DFT results

Compound & Symmetry & Method & Remark & Formation energy per atom [eV atom⁻¹] \\
\hline
T-NbO$_{4}$Y & - & LAK & doubtful: it includes the strain energy of another functional's geometry & -3.6 \\
Li4BaSrO4 & C2/m & RPA@r²SCAN & doubtful: it includes the strain energy of another functional's geometry & -2.3 \\
Al$_{3}$GaN$_{7}$Y$_{3}$ & #8 & PET-MAD-S 1.6 (machine-learned potential) & - & -1.4 \\
NbRu$_{5}$Ta$_{2}$Ti$_{2}$ & #123 & r²SCAN+SOC & - & -0.6 \\
Mo$_{2}$STe$_{3}$ & #31 & PET-OMat-S (machine-learned potential) & doubtful: it includes the strain energy of another functional's geometry & -0.4 \\
AlCa$_{2}$Cu$_{3}$ & #194 & DFT-HSE06 & - & -0.2 \\
Ge$_{3}$Si$_{3}$Sn$_{4}$ & #44 & r²SCAN+D3(BJ) & - & 0.1 \\
Ge$_{5}$S$_{6}$ & #12 & PET-OMat-S (machine-learned potential) & - & -0.2 \\